Simulation summary

crystal  case  method  remark  result
molybdenum (321) surface with adsorbed MoO2  slab area 1.11 × 10⁻¹⁴ cm² per cell  optB88-vdW//rev-vdW-DF2  not checked against measurements; lies above a mixture of thinner and denser layers in rev-vdW-DF2  average adsorption energy per adsorbate at a coverage of 6.3 nm⁻² (negative if bound) -6.90 eV
gas-phase ligand-exchange reaction TaH3(CH3O)2 + BH3 → TaH4(CH3O) + BH2OCH3  -  collision-limit rate theory on PW6B95-D3(BJ)//ωB97X-D3(BJ)  not checked against measurements; no saddle was found, and the real rate may be far lower; the pair may be trapped as a complex  log10 of an upper bound on the high-pressure-limit rate coefficient in cm³ molecule⁻¹ s⁻¹ at 100 °C -15.7; log10 of an upper bound on the high-pressure-limit rate coefficient in cm³ molecule⁻¹ s⁻¹ at 200 °C -14.0; log10 of an upper bound on the high-pressure-limit rate coefficient in cm³ molecule⁻¹ s⁻¹ at 300 °C -12.9; log10 of an upper bound on the high-pressure-limit rate coefficient in cm³ molecule⁻¹ s⁻¹ at 400 °C -12.1
HfO2(001) (monoclinic, clean surface)  surface Hf atom (bonded to 5 O, and to 2 F of the adsorbate; 0.9 Å below the adsorbate-free surface's top heavy atom) beside intact adsorbed MoF6, surface coverage 0.95 nm⁻²  HSE06 ΔSCF on r²SCAN+rVV10 geometries  its lab check passed, but had no case like this; the surface is metastable, as it has a lower form; partly dissociated, with a bond stretched by over 18%; its calibration, in a metal, may not carry over; at best metastable, as a reacted form is lower; a bond of the surface opens; less sure for a transition metal in a compound  Hf 4f7/2 binding energy (referenced to the vacuum level of the adsorbate-free surface, calibrated to one measured line) 22.67 eV
reaction [Fe(C6H5N3)(H2O)5]³⁺ + C6H5N3 ⇌ [Fe(C6H5N3)2(H2O)4]³⁺ + H2O in aqueous solution  ligand, in any protonation state: benzotriazole  LC-ωPBE-D3(BJ)/SMD//B3LYP-D4 with no outer waters  the same calculation in ωB97M-V/SMD missed its lab check; the method's mean absolute error on like measurements is 10.4 log units  base-10 logarithm of the binding constant K at 25 °C 3.3